Within v2-sregTM, a Ta(Hf) center in tetragonal Hf4SiP (space group No. 124) (sublattice concentration 1/16) is found to have a N(E) within ~0.4 eV of E_F of 0.413 states/eV per atom. Pb substituting for Sn in Nb6FeSn (space group Pm-3) (1 in 4) was studied in r²SCAN+rVV10 (remark: doubtful: the cells may be in different spin or electronic states, so their differences needn't come from the stated change), where its N(E) within ~0.4 eV of E_F equals 0.918 states/eV per atom. Within DFT (PBEsol), LaY4In5 (space group P4/mmm) is found to have a N(E) within ~0.4 eV of E_F of 0.600 states/eV per atom. Within vdW-DF3-opt1, orthorhombic SrBiAs (strontium bismuth arsenide) (space group No. 63) (remark: doubtful) is found to have a N(E) within ~0.4 eV of E_F of 0.370 states/eV per atom. A neutral Ir(Cr) center in tetragonal intermetallic Ti2CrIr (space group No. 123) (calculated in a cell of 32 atoms) was studied in r2SCAN meta-GGA (remark: doubtful: the cells may be in different spin or electronic states, so their differences needn't come from the stated change), where its N(E) within ~0.4 eV of E_F equals 0.514 states/eV per atom and its total spin magnetic moment of the cell equals 4.565 Bohr magnetons. Within r2SCAN meta-GGA, rhombohedral Y8Sb3PTe4 (space group No. 166) is found to have a N(E) within ~0.4 eV of E_F of 0.389 states/eV per atom. As substituting for Si in LaPdSi (space group P63/mmc) (1 in 8) was studied in optPBE-vdW, where its N(E) within ~0.4 eV of E_F equals 0.757 states/eV per atom. Within MS-PBEl, a Zr(Fe) center in cubic Fe3Ge (iron germanide) (space group No. 221) (4.17% Zr doping) is found to have a N(E) within ~0.4 eV of E_F of 0.596 states/eV per atom, a spin polarization near E_F of -7.67 %, a total spin magnetic moment of the cell of 51.74 Bohr magnetons and a highest spin magnetic moment among all atomic sites of 2.493 Bohr magnetons. Within r²SCAN+SOC, orthorhombic MoP2 (molybdenum diphosphide) (space group No. 36) is found to have a N(E) within ~0.4 eV of E_F of 0.167 states/eV per atom. Within vdW-DF, ScNi2Au (space group P4/mmm) (remark: doubtful) is found to have a N(E) within ~0.4 eV of E_F of 0.403 states/eV per atom. A neutral V(Ga) center (10-fold site) in tetragonal intermetallic CuGa5 (space group No. 140) (calculated in a cell of 24 atoms) was studied in TM (remark: doubtful), where its N(E) within ~0.4 eV of E_F equals 0.282 states/eV per atom. Within r2SCAN meta-GGA, tetragonal intermetallic HfNi7Mn8 (space group No. 139) (near configuration) is found to have a N(E) within ~0.4 eV of E_F of 0.466 states/eV per atom, a spin polarization near E_F of -24.64 %, a total spin magnetic moment of the cell of 70.53 Bohr magnetons, a highest spin magnetic moment among all atomic sites of 3.881 Bohr magnetons and a pair interaction energy (negative = attractive) of -0.467 eV. orthorhombic W2NiB2 (tungsten nickel boride) (space group No. 71) was studied in r2SCAN meta-GGA, where its N(E) within ~0.4 eV of E_F equals 0.298 states/eV per atom. Within HSE06 hybrid DFT, La substituting for Y (site 2 of 4) in Y4CuSn8 (space group Pmm2) (1 in 8) is found to have a N(E) within ~0.4 eV of E_F of 0.303 states/eV per atom. monoclinic intermetallic La4Ir4ZnPd3 (space group No. 10) was studied in r2SCAN meta-GGA, where its N(E) within ~0.4 eV of E_F equals 0.598 states/eV per atom, its Voigt–Reuss–Hill shear modulus equals 40.19 GPa, its VRH-averaged elastic modulus E equals 110.1 GPa, its ΔE_mix vs. Imma LaIrPd and Imma LaIrZn equals -25.49 meV per atom, its Poisson's ratio (Hill) equals 0.369 and its polycrystalline P-wave velocity equals 3.975 km/s. A neutral Si(Co) center (next to 2 Hf and 6 Si) in orthorhombic Hf3Co2Ni2Si5 (hafnium cobalt nickel silicide) (space group No. 25) (calculated in a cell of 24 atoms) was studied in DFT (PBEsol), where its N(E) within ~0.4 eV of E_F equals 0.242 states/eV per atom. cubic Ti4As3 (titanium arsenide) (space group No. 220) was studied in DFT-LDA, where its N(E) within ~0.4 eV of E_F equals 0.828 states/eV per atom. trigonal intermetallic Fe3Co2Ni5 (space group No. 156) was studied in r2SCAN meta-GGA, where its N(E) within ~0.4 eV of E_F equals 0.926 states/eV per atom, its spin polarization near E_F equals -71.33 % and its highest spin magnetic moment among all atomic sites equals 2.772 Bohr magnetons. monoclinic Zr2PdGe2 (zirconium palladium germanide) (space group No. 12) was studied in HSE06 hybrid DFT, where its N(E) within ~0.4 eV of E_F equals 0.373 states/eV per atom. Within HISS, a Ni(Pt) center in tetragonal intermetallic Ir3Pt (space group No. 139) (sublattice concentration 1/8) is found to have a N(E) within ~0.4 eV of E_F of 0.694 states/eV per atom. A neutral Cu(Al) center (next to 10 Al and 2 Cu) in cubic intermetallic CuAl7 (space group No. 225) (calculated in a cell of 64 atoms) was studied in SG4, where its N(E) within ~0.4 eV of E_F equals 0.384 states/eV per atom. Within vdW-DF-cx, tetragonal VWC2 (vanadium tungsten carbide) (space group No. 123) is found to have a N(E) within ~0.4 eV of E_F of 0.574 states/eV per atom. A neutral V(N) center (next to 2 Mg, 3 Sc and 1 Ta) in monoclinic MgSc2TaN4 (magnesium scandium tantalum nitride) (space group No. 10) (calculated in a cell of 32 atoms) was studied in optB86b-vdW, where its N(E) within ~0.4 eV of E_F equals 0.196 states/eV per atom. A neutral Rh(i) center in tetragonal La2YRh4Sb3 (lanthanum yttrium rhodium antimonide) (space group No. 115) (calculated in a cell of 30 atoms) was studied in HSE03, where its N(E) within ~0.4 eV of E_F equals 0.559 states/eV per atom. Fe substituting for Ru in Ru2B3 (space group P63/mmc) (1 in 16) was studied in r²SCAN+rVV10, where its N(E) within ~0.4 eV of E_F equals 0.211 states/eV per atom. A neutral As(Ga) center (site 1 of 2) in monoclinic In2Ga2N3As (space group No. 8) (calculated in a cell of 32 atoms) was studied in DFT (PBEsol), where its N(E) within ~0.4 eV of E_F equals 0.148 states/eV per atom. monoclinic intermetallic PdAu3Al4 (space group No. 9) was studied in r2SCAN meta-GGA, where its N(E) within ~0.4 eV of E_F equals 0.186 states/eV per atom. Within HSE12s, tetragonal Ba2AgZn3Sb4 (barium silver zinc antimonide) (space group No. 115) (remark: doubtful) is found to have a N(E) within ~0.4 eV of E_F of 0.238 states/eV per atom. Ir substituting for Sb in Cu3SbSe4 (space group I-42m) (1 in 4) was studied in DFT-LDA, where its N(E) within ~0.4 eV of E_F equals 0.379 states/eV per atom. Within DFT (PBEsol), a neutral O vacancy in Sc4InBiO (space group P21/m) (28-atom cell) (remark: doubtful: it relaxed to a cell whose proportions differ from the given one's by over 8%) is found to have a N(E) within ~0.4 eV of E_F of 0.875 states/eV per atom. Within r2SCAN meta-GGA, a neutral V(La) center (3-fold site) in tetragonal La8SiSb5 (space group No. 82) (calculated in a cell of 28 atoms) is found to have a N(E) within ~0.4 eV of E_F of 0.786 states/eV per atom. monoclinic PtCo2NiGe4 (platinum cobalt nickel germanide) (space group No. 6) was studied in DFT (PBEsol), where its N(E) within ~0.4 eV of E_F equals 0.410 states/eV per atom and its ΔE_mix vs. Pm PtNi3Ge4 and Pm PtCo3Ge4 equals -1.142 meV per atom.